Simulation summary

reactant adduct in the vapor-phase protolysis step AlH(CH3)2 + HCOOH → AlH(HCOO)(CH3) + CH4, spin singlet / r2SCAN-D4//ωB97X-D3(BJ) (remark: not checked against measurements) / enthalpy minus the summed enthalpies of the isolated reactants, all at 298 K: -89.6 kJ/mol